According to r²SCAN + T-matrix and Boltzmann transport, the boron interstitial in wurtzite AlN (P6_3mc) (defects of charge +3, no scattering by free electrons or holes, mean over crystal directions) (remark: this method missed its lab check on dopants that give free carriers; the defect's scattering is probably a little low) has a lattice thermal conductivity κ_L (300 K, 1e17 defects/cm³) of 343 W m⁻¹ K⁻¹, a lattice thermal conductivity at 300 K for a defect concentration of 1 × 10¹⁸ cm⁻³ of 334 W m⁻¹ K⁻¹, a κ_lat(300 K) at a defect concentration of 1×10¹⁹ cm⁻³ of 271 W m⁻¹ K⁻¹, a lattice contribution to the thermal conductivity at 300 K with 1 × 10²⁰ defects per cm³ of 136 W m⁻¹ K⁻¹ and a κ_ph (T = 300 K, n_def = 1 × 10²¹ cm⁻³) of 50.0 W m⁻¹ K⁻¹.
At the PBEsol (partly with r²SCAN force constants) + T-matrix and Boltzmann transport level, Mg on Ga's site in ZnInGaO4 (R3m) (ordered model, charge -1, no free-carrier scattering, 1e20 defects/cm³, averaged over directions) (remark: the same calculation in r2SCAN missed its lab check on dopants that give free carriers; the defect's scattering is probably a little low; the real, disordered material conducts heat much less well) shows a phonon thermal conductivity at 300 K with defect-induced force-constant changes but no mass difference of 22.6 W m⁻¹ K⁻¹.
According to HSE06 (partly with r²SCAN force constants) + T-matrix and Boltzmann transport, a silver substitutional on indium in bixbyite In2O3 (Ia-3) (In(C2) site, charge q = 0, n_def = 1e20 cm⁻³) (remark: the same calculation in r2SCAN missed its lab check; the change in the bonds probably reaches beyond the atoms calculated) has a 300 K lattice thermal conductivity with phonon MFPs boundary-limited to 20 nm of 3.65 W m⁻¹ K⁻¹, a 300 K lattice thermal conductivity with phonon MFPs boundary-limited to 100 nm of 5.97 W m⁻¹ K⁻¹ and a 300 K lattice thermal conductivity with phonon MFPs boundary-limited to 1000 nm of 9.86 W m⁻¹ K⁻¹.
According to PBEsol (partly with r²SCAN force constants) + T-matrix and Boltzmann transport, a magnesium substitutional on boron in cubic BAs (F-43m) (charge state -1, free-carrier scattering neglected, defect concentration 1 × 10²⁰ cm⁻³) (remark: the same calculation in r2SCAN missed its lab check on dopants that give free carriers) has a 300 K lattice thermal conductivity with phonon MFPs boundary-limited to 20 nm of 16.7 W m⁻¹ K⁻¹, a 300 K lattice thermal conductivity with phonon MFPs boundary-limited to 100 nm of 39.7 W m⁻¹ K⁻¹ and a 300 K lattice thermal conductivity with phonon MFPs boundary-limited to 1000 nm of 70.6 W m⁻¹ K⁻¹.
At the r²SCAN + T-matrix and Boltzmann transport level, a calcium substitutional on indium in zinc blende InP (charge state -1, free-carrier scattering neglected, defect concentration 1 × 10²⁰ cm⁻³) (remark: this method missed its lab check on dopants that give free carriers; the defect's scattering is probably a little low) shows a phonon thermal conductivity at 300 K with defect-induced force-constant changes but no mass difference of 23.6 W m⁻¹ K⁻¹.
At the HSE06 (partly with r²SCAN force constants) + T-matrix and Boltzmann transport level, P on Be's site in wurtzite BeO (P63mc) (charge +3, no free-carrier scattering, 1e20 defects/cm³) (remark: the same calculation in r2SCAN missed its lab check on dopants that give free carriers; the defect's scattering is probably a little low; from a small supercell, whose images affect the defect strongly; the force constants are rough) shows a 300 K lattice thermal conductivity k_⊥c of 149 W m⁻¹ K⁻¹ and a lattice thermal conductivity along the c axis at 300 K of 149 W m⁻¹ K⁻¹.
At the PBEsol (partly with r²SCAN force constants) + T-matrix and Boltzmann transport level, an aluminum substitutional on zinc in B4 ZnO (defects of charge +1 at 1×10²⁰ cm⁻³, no scattering by free electrons or holes, mean over crystal directions) (remark: the same calculation in r2SCAN missed its lab check on dopants that give free carriers; the defect's scattering is probably a little low) shows a phonon thermal conductivity at 300 K with defect-induced force-constant changes but no mass difference of 40.9 W m⁻¹ K⁻¹.
At the PBEsol (partly with r²SCAN force constants) + T-matrix and Boltzmann transport level, a silicon substitutional on aluminum in cubic AlSb (F-43m) (charge state +1, free-carrier scattering neglected, defect concentration 1 × 10²⁰ cm⁻³) (remark: the same calculation in r2SCAN missed its lab check on dopants that give free carriers) shows a lattice thermal conductivity at 300 K with defect scattering from the mass difference only of 40.7 W m⁻¹ K⁻¹.
At the PBEsol (partly with r²SCAN force constants) + T-matrix and Boltzmann transport level, a substitutional tellurium atom in diamond cubic Si (charge state +1, 1 unpaired electron, free-carrier scattering neglected, defect concentration 1 × 10²⁰ cm⁻³) (remark: the same calculation in r2SCAN missed its lab check on dopants that give free carriers; leaves out scattering by the defect's spin or reorientation; from a small supercell, whose images affect the defect strongly; sensitive to a small gap between the defect's levels) shows a 300 K lattice thermal conductivity with phonon MFPs boundary-limited to 20 nm of 11.5 W m⁻¹ K⁻¹, a 300 K lattice thermal conductivity with phonon MFPs boundary-limited to 100 nm of 20.1 W m⁻¹ K⁻¹ and a 300 K lattice thermal conductivity with phonon MFPs boundary-limited to 1000 nm of 28.6 W m⁻¹ K⁻¹.
At the r²SCAN + T-matrix and Boltzmann transport level, a germanium substitutional on silicon in beta-Si3N4 (orientationally averaged, -2 charge state, Ge displaced on relaxation into an interstitial–vacancy-like pair, without phonon–carrier scattering) (remark: this method missed its lab check on dopants that give free carriers; the defect's scattering is probably a little low; may not be converged in the phonon mesh; rough, as it's largely extrapolated to long waves; this method makes the pure crystal's conductivity far too high) shows a κ_ph (T = 300 K, n_def = 1 × 10²¹ cm⁻³) of 30.3 W m⁻¹ K⁻¹.
At the r²SCAN + T-matrix and Boltzmann transport level, the iron interstitial in 4H-SiC (P6_3mc) (4H polytype, +2 charge state, free-carrier scattering neglected, directionally averaged) (remark: this method missed its lab check on dopants that give free carriers; the defect's scattering is probably a little low) shows a lattice thermal conductivity κ_L (300 K, 1e17 defects/cm³) of 428 W m⁻¹ K⁻¹, a lattice thermal conductivity at 300 K for a defect concentration of 1 × 10¹⁸ cm⁻³ of 421 W m⁻¹ K⁻¹, a κ_lat(300 K) at a defect concentration of 1×10¹⁹ cm⁻³ of 371 W m⁻¹ K⁻¹, a lattice contribution to the thermal conductivity at 300 K with 1 × 10²⁰ defects per cm³ of 217 W m⁻¹ K⁻¹ and a κ_ph (T = 300 K, n_def = 1 × 10²¹ cm⁻³) of 86.6 W m⁻¹ K⁻¹.
According to HSE06 (partly with r²SCAN force constants) + T-matrix and Boltzmann transport, a rhodium substitutional on gallium in wurtzite GaN (P6_3mc) (defects of charge +2 at 1×10²⁰ cm⁻³, no scattering by free electrons or holes, mean over crystal directions) (remark: the same calculation in r2SCAN missed its lab check on dopants that give free carriers; the defect's scattering is probably a little low; from a small supercell, whose images affect the defect strongly) has a 300 K lattice thermal conductivity with phonon MFPs boundary-limited to 20 nm of 16.1 W m⁻¹ K⁻¹, a 300 K lattice thermal conductivity with phonon MFPs boundary-limited to 100 nm of 34.4 W m⁻¹ K⁻¹ and a 300 K lattice thermal conductivity with phonon MFPs boundary-limited to 1000 nm of 69.5 W m⁻¹ K⁻¹.
At the PBEsol (partly with r²SCAN force constants) + T-matrix and Boltzmann transport level, a boron substitutional on arsenic in zinc blende InAs (charge state -2, free-carrier scattering neglected, defect concentration 1 × 10²⁰ cm⁻³) (remark: the same calculation in r2SCAN missed its lab check on dopants that give free carriers; the defect's scattering is probably a little low; the host's gap nearly or wholly closes in this functional) shows a phonon thermal conductivity at 300 K with defect-induced force-constant changes but no mass difference of 16.1 W m⁻¹ K⁻¹.
According to r²SCAN + T-matrix and Boltzmann transport, the iron interstitial in beta-Ga2O3 (q = +1, S = 3/2, n_def = 1×10²⁰ cm⁻³, without phonon–carrier scattering, orientational average) (remark: this method missed its lab check on dopants that give free carriers; the defect's scattering is probably a little low; leaves out scattering by the defect's spin or reorientation; rough, as an atom is too loosely held to be harmonic) has a 300 K lattice thermal conductivity with phonon MFPs boundary-limited to 20 nm of 5.19 W m⁻¹ K⁻¹, a 300 K lattice thermal conductivity with phonon MFPs boundary-limited to 100 nm of 7.95 W m⁻¹ K⁻¹ and a 300 K lattice thermal conductivity with phonon MFPs boundary-limited to 1000 nm of 11.5 W m⁻¹ K⁻¹.
According to r²SCAN + T-matrix and Boltzmann transport, Ni on C's site in C (Fd-3m) (charge -1, 3 unpaired electrons, no free-carrier scattering, 1e20 defects/cm³) (remark: this method missed its lab check on dopants that give free carriers; leaves out scattering by the defect's spin or reorientation) has a lattice thermal conductivity at 300 K with defect scattering from the mass difference only of 659 W m⁻¹ K⁻¹ and a phonon thermal conductivity at 300 K with defect-induced force-constant changes but no mass difference of 972 W m⁻¹ K⁻¹.
At the PBEsol (partly with r²SCAN force constants) + T-matrix and Boltzmann transport level, interstitial Cu in zinc-blende GeSi (F-43m) (ordered model, charge +1, no free-carrier scattering) (remark: the same calculation in r2SCAN missed its lab check on dopants that give free carriers; the real, disordered material conducts heat much less well) shows a lattice thermal conductivity κ_L (300 K, 1e17 defects/cm³) of 107 W m⁻¹ K⁻¹, a lattice thermal conductivity at 300 K for a defect concentration of 1 × 10¹⁸ cm⁻³ of 98.1 W m⁻¹ K⁻¹, a κ_lat(300 K) at a defect concentration of 1×10¹⁹ cm⁻³ of 77.3 W m⁻¹ K⁻¹, a lattice contribution to the thermal conductivity at 300 K with 1 × 10²⁰ defects per cm³ of 42.9 W m⁻¹ K⁻¹ and a κ_ph (T = 300 K, n_def = 1 × 10²¹ cm⁻³) of 17.7 W m⁻¹ K⁻¹.
According to r²SCAN + T-matrix and Boltzmann transport, the lithium interstitial in cubic MgO (Fm-3m) (q = +1, without phonon-carrier scattering) (remark: this method missed its lab check on dopants that give free carriers; the defect's scattering is probably a little low) has a lattice thermal conductivity κ_L (300 K, 1e17 defects/cm³) of 53.8 W m⁻¹ K⁻¹, a lattice thermal conductivity at 300 K for a defect concentration of 1 × 10¹⁸ cm⁻³ of 53.6 W m⁻¹ K⁻¹, a κ_lat(300 K) at a defect concentration of 1×10¹⁹ cm⁻³ of 52.2 W m⁻¹ K⁻¹, a lattice contribution to the thermal conductivity at 300 K with 1 × 10²⁰ defects per cm³ of 42.8 W m⁻¹ K⁻¹ and a κ_ph (T = 300 K, n_def = 1 × 10²¹ cm⁻³) of 23.3 W m⁻¹ K⁻¹.
According to r²SCAN + T-matrix and Boltzmann transport, a cobalt substitutional on gallium in cubic GaP (charge state -1, 3 unpaired electrons, free-carrier scattering neglected, defect concentration 1 × 10²⁰ cm⁻³) (remark: this method missed its lab check on dopants that give free carriers; the defect's scattering is probably a little low; leaves out scattering by the defect's spin or reorientation; the change in the bonds probably reaches beyond the atoms calculated) has a phonon thermal conductivity at 300 K with defect-induced force-constant changes but no mass difference of 89.6 W m⁻¹ K⁻¹.
At the HSE06 (partly with r²SCAN force constants) + T-matrix and Boltzmann transport level, a boron substitutional on phosphorus in zinc blende AlP (q = -2, without phonon-carrier scattering) (remark: the same calculation in r2SCAN missed its lab check on dopants that give free carriers; the defect's scattering is probably a little low) shows a lattice thermal conductivity κ_L (300 K, 1e17 defects/cm³) of 105 W m⁻¹ K⁻¹, a lattice thermal conductivity at 300 K for a defect concentration of 1 × 10¹⁸ cm⁻³ of 105 W m⁻¹ K⁻¹, a κ_lat(300 K) at a defect concentration of 1×10¹⁹ cm⁻³ of 101 W m⁻¹ K⁻¹, a lattice contribution to the thermal conductivity at 300 K with 1 × 10²⁰ defects per cm³ of 81.2 W m⁻¹ K⁻¹ and a κ_ph (T = 300 K, n_def = 1 × 10²¹ cm⁻³) of 42.9 W m⁻¹ K⁻¹.
At the r²SCAN + T-matrix and Boltzmann transport level, B on As's site in zinc-blende AlAs (F-43m) (charge -2, no free-carrier scattering, 1e20 defects/cm³) (remark: this method missed its lab check on dopants that give free carriers; the defect's scattering is probably a little low) shows a phonon thermal conductivity at 300 K with defect-induced force-constant changes but no mass difference of 68.1 W m⁻¹ K⁻¹.
At the PBEsol (partly with r²SCAN force constants) + T-matrix and Boltzmann transport level, a cobalt substitutional on boron in zinc blende BP (q = +1, 1 unpaired spin, without phonon-carrier scattering) (remark: the same calculation in r2SCAN missed its lab check on dopants that give free carriers; leaves out scattering by the defect's spin or reorientation; rough, as it's largely extrapolated to long waves; rough, as its spin state depends on the k-points) shows a κ_ph (T = 300 K, n_def = 1 × 10²¹ cm⁻³) of 26.2 W m⁻¹ K⁻¹.
At the r²SCAN + T-matrix and Boltzmann transport level, a nitrogen substitutional on oxygen in monoclinic ZrO2 (P2_1/c) (1×10²⁰ defects per cm³ of charge -1 on 3-coordinated O sites, excluding scattering by free carriers, axes a, b, c in order of increasing length) (remark: this method missed its lab check on dopants that give free carriers; the defect's scattering is probably a little low; the host's anharmonic force constants fit less well than usual) shows a lattice thermal conductivity κ_lat in the [100] direction at 300 K of 10.4 W m⁻¹ K⁻¹, a b-axis lattice thermal conductivity κ_lat at 300 K of 12.1 W m⁻¹ K⁻¹ and a lattice thermal conductivity κ_L along c* at 300 K of 9.19 W m⁻¹ K⁻¹.
At the HSE06 (partly with r²SCAN force constants) + T-matrix and Boltzmann transport level, a molybdenum substitutional on aluminum in α-Al2O3 (R-3c) (neutral defect with 3 unpaired electrons, concentration 1 × 10²⁰ cm⁻³) (remark: the same calculation in r2SCAN missed its lab check; leaves out scattering by the defect's spin or reorientation) shows a 300 K lattice thermal conductivity k_⊥c of 29.1 W m⁻¹ K⁻¹ and a lattice thermal conductivity along the c axis at 300 K of 29.8 W m⁻¹ K⁻¹.
At the r²SCAN + T-matrix and Boltzmann transport level, Be on Hf's site in monoclinic HfO2 (P21/c) (charge -2, Be relaxed off the site, like an interstitial beside a vacancy, no free-carrier scattering, 1e20 defects/cm³, averaged over directions) (remark: this method missed its lab check on dopants that give free carriers; the defect's scattering is probably a little low; the host's anharmonic force constants fit less well than usual) shows a 300 K lattice thermal conductivity with phonon MFPs boundary-limited to 20 nm of 4.50 W m⁻¹ K⁻¹, a 300 K lattice thermal conductivity with phonon MFPs boundary-limited to 100 nm of 6.48 W m⁻¹ K⁻¹ and a 300 K lattice thermal conductivity with phonon MFPs boundary-limited to 1000 nm of 8.74 W m⁻¹ K⁻¹.